MeCHO adsorbed on bare Mo(110), coverage 0.89 per nm², intact / vdW-DF2 (remark: the same calculation in r2SCAN+rVV10 missed its lab check) / ΔE_ads (negative means binding) -1.38 eV
atomic Cl adsorbed on bare Cu(111), coverage 1.14 per nm² / RPBE (remark: the same calculation in r2SCAN+rVV10 missed its lab check) / ΔE_ads (negative means binding) -2.93 eV / adsorption energy referenced to half a gas-phase Cl2 molecule -1.64 eV